DFT results

rev-vdW-DF2 predicts that N-terminated ε-TaN(10-11) slab with O in a subsurface interstitial position (the most weakly bound atom of an adsorbed layer of 4.8 O atoms/nm² (4 per cell), with the others left on the surface, most stable site up to 2.15 Å deep) (remark: metastable, as a structure with another adatom moved lies lower) has a vibrational frequency of O in the fixed host (lowest of three modes) of 666 cm⁻¹, a vibrational frequency of O in the fixed host (middle of three modes) of 673 cm⁻¹ and a vibrational frequency of O in the fixed host (highest of three modes) of 693 cm⁻¹.
r2SCAN predicts that an extra O atom in amorphous Pd80Si20 (in one cell, at the most stable site, with nearby atoms Si 1.66, Pd 2.23, Pd 2.27, Pd 2.44 Å away) (remark: a learned potential made the glass) has a vibrational frequency of O in the fixed host (lowest of three modes) of 219 cm⁻¹, a vibrational frequency of O in the fixed host (middle of three modes) of 253 cm⁻¹ and a vibrational frequency of O in the fixed host (highest of three modes) of 632 cm⁻¹.
rev-vdW-DF2 predicts that the transition state for diffusion of O into the Si-terminated hexagonal MoSi2(10-11) surface (the most weakly bound atom of an adsorbed layer of 5.6 O atoms/nm² (4 per cell), with the others left on the surface, between its most stable site on the surface and that up to 2.15 Å deep) (remark: rough, as the saddle is mainly a motion of other atoms; the saddle leads to a state with a displaced host atom) has a vibrational frequency of O in the fixed host (lower of two modes across the path) of 356 cm⁻¹ and a vibrational frequency of O in the fixed host (higher of two modes across the path) of 501 cm⁻¹.
rev-vdW-DF2 predicts that the transition state for diffusion of O into the Si-terminated C49-TiSi2(021) surface (axes a < c < b, the most weakly bound atom of an adsorbed layer of 4.9 O atoms/nm² (4 per cell), with the others left on the surface, between its most stable site up to 2.37 Å deep and that 2.37 to 4.73 Å deep) (remark: the real surface would probably be partly covered by its own adatoms) has a vibrational frequency of O in the fixed host (lower of two modes across the path) of 556 cm⁻¹ and a vibrational frequency of O in the fixed host (higher of two modes across the path) of 564 cm⁻¹.